First-principles data

[WC] MnF2 (P42/mnm), on the lattice of NiF2: total magnetic moment per atom = 0.00 μ_B/atom
[WC] BaSrRu2O6 (P4/mmm), -4.5% equibiaxial strain in (001), other strain components zero (remark: doubtful): total magnetic moment per atom = 0.25 μ_B/atom